Computed values

When an In atom (bonded to 6 O; 3.18 Å from the defect) at an O vacancy holding two H (charge 0; as two H on metals; the missing O was bonded to 4 In; nearest metals In at 1.9 Å, In at 2.1 Å, In at 2.4 Å, In at 2.6 Å and In at 3.4 Å) in amorphous In-Zn oxide (In:Zn = 2:1) is calculated with r2SCAN meta-GGA (remark: not checked against measurements; a learned potential made the glass; with the core hole its sign may differ), the initial-state In 1s binding-energy shift (relative to its element's mean in the defect-free film) is 0.12 eV and the initial-state In 1s binding-energy shift (relative to the same atom without the defect) is -0.11 eV.
We ran ωB97X-D3(BJ) on the reaction of InHF2 with H2 to form InH2F and HF in the gas phase and found that its reaction entropy at 298 K and 1 bar is 16.7 J/(mol K) and its zero-point contribution to the reaction enthalpy is 8.6 kJ/mol.
When randomly distributed Co_Ti substitutional defects in titanium disilicide (TiSi2) [Fddd] (11.9 defects per 100 lattice sites, i.e. 36% of the Ti sublattice) is calculated with DFT (PBEsol), the density is 4.59 g/cm³ and the volume change from the perfect crystal with as many sites (uncertain by 0.5 points or more) is -5.5 %.
When Ge on Pt's site at the intrinsic stacking fault on (111) in Pt [Fm-3m] is calculated with r2SCAN meta-GGA (remark: not checked against measurements), the segregation energy (on the site nearest the fault plane, negative if bound) is -0.052 eV.
We ran transition-state theory on r2SCAN+rVV10 on an isolated In adatom at the A-type step (square microfacet) of Al(111) (remark: this method missed its lab check on barriers; the prefactor is assumed, and may be tenfold off) and found that its rate per path of descending the step by exchange (25 °C) is 4.4e+08 s⁻¹, its rate per path of descending the step by exchange (100 °C) is 2.1e+09 s⁻¹, its rate per path of descending the step by exchange (250 °C) is 1.2e+10 s⁻¹ and its rate per path of descending the step by exchange (400 °C) is 3.2e+10 s⁻¹.
When the reaction Al(CH2CHCH2)I2* → Al(CH2CHCH2)I* + I* on Al-terminated Ni2Al3(10-11) is calculated with rev-vdW-DF2 (remark: this method puts whole depositions too far uphill), the reaction energy (each species adsorbed separately) is -0.37 eV.
We ran CCSD(T)//ωB97X-D3(BJ) on the reaction of Ta(CH3)2Cl3 with HCl to form Ta(CH3)Cl4 and CH4 in the gas phase (remark: the same calculation in ωB97M-V missed its lab check on activation energies; its basis overbinds saddles with such heavy atoms, so the barrier is probably too low) and found that its activation enthalpy at 298 K (from separated reactants, singlet path) is 28.9 kJ/mol.
We ran r2SCAN on HSE06 geometries on a Ca–B defect pair (CaGa–BGa) in gallium nitride (GaN) (charge 0, spin 1/2, about Cs symmetry, nucleus: Ga with 4 N at 1.95 Å, 3.46 Å from the atom with the most spin) (remark: the isotropic part lacks core polarization; in a test radical the isotropic part was over 25% off the all-electron value) and found that its isotropic ⁶⁹Ga hyperfine coupling a is -11.9 MHz and its axial ⁶⁹Ga hyperfine coupling b (A∥ = a + 2b) is 0.55 MHz.
When AsH3 on the α-cristobalite SiO2(101) facet with 4.9 F atoms per nm² (adsorbed without dissociation, 0.61/nm²) is calculated with RPBE-D3//r2SCAN+rVV10 (remark: not checked against measurements), the adsorption energy (negative if bound) is -0.22 eV.
We ran HSE06-D3(BJ)//r2SCAN+rVV10 on the ligand transfer Cl* + Hacnac → acnac* + HCl (acnac = 4-iminopent-2-en-2-olate), which hands acnac to a top Mg atom (originally bonded to 5 Cl) on (10-14) MgCl2 surface (1.56 nm² slab cell) (remark: r2SCAN+rVV10 missed its lab check on barriers; the product has a lower form) and found that its overall barrier (largest rise from any state to a later one, desorption included) is 2.06 eV.
When the bound B–vacancy pair, with the vacancy on the O site, in ruthenium dioxide (RuO2) [P42/mnm] (B–O coordination 4, incl. vacancy creation, chemical potentials from α-rhombohedral B and elemental O) is calculated with RPBE on rescaled r2SCAN geometries (remark: not checked against measurements; run without spin, though r2SCAN would give the crystal moments), the solution energy (without zero-point energy) is 1.39 eV.
When a Zn atom (with a share of the trapped electrons; neighbours O at 1.91, 1.98 and 2.33 Å; nearest metal Ga at 2.50 Å; 1.72 Å from the defect) at an O vacancy (charge 0; the missing O was bonded to 1 In, 1 Ga and 2 Zn; nearest metals Ga at 1.5 Å, Zn at 1.7 Å, Zn at 2.1 Å, In at 2.4 Å and Zn at 3.4 Å) in amorphous oxide with a metal composition of In:Ga:Zn = 4:2:3 is calculated with HSE06 on r2SCAN geometries (remark: such values missed their lab check; a learned potential made the glass; the sign means little, as η is near 1), the quadrupole coupling C_Q of ⁶⁷Zn is 30.0 MHz and the field-gradient asymmetry η is 0.94.
When C2H4 on the 2×1 reconstructed Si(100) surface terminated by one F per dimer atom (adsorbed without dissociation, 0.85/nm²) is calculated with rev-vdW-DF2//r2SCAN+rVV10 (remark: not checked against measurements; at best metastable, as a reacted form is lower in r2SCAN+rVV10), the adsorption energy (negative if bound) is -0.18 eV.
We ran RPBE on interstitial H next to a vacancy of Cu in Cu [Fm-3m] (remark: not checked against measurements) and found that its formation energy relative to that of H's most stable site is 0.79 eV.
When Cr in an interstitial position (Cr_i) in alpha-niobium dioxide [I41/a] is calculated with HSE06 hybrid DFT (remark: this charge state isn't settled), the distance from the Cr atom to its nearest neighbour, O (charge +6) is 1.95 Å, the distance from the Cr atom to its nearest neighbour, O (charge +4) is 1.95 Å, the distance from the Cr atom to its nearest neighbour, O (charge +3) is 1.97 Å, the distance from the Cr atom to its nearest neighbour, O (charge +1) is 2.00 Å and the distance from the Cr atom to its nearest neighbour, O (charge 0) is 1.94 Å.
We ran PBEsol on HSE06 geometries on Y on Al's site next to Zr on Al's site in wurtzite AlN [P63mc] (charge 0, spin 1/2, about Cs symmetry, nucleus: Y with 5 N at 2.16 to 2.93 Å, part of the defect, 3.15 Å from the atom with the most spin) and found that its net spin on the atom (in its Voronoi cell) is 0.111 electrons.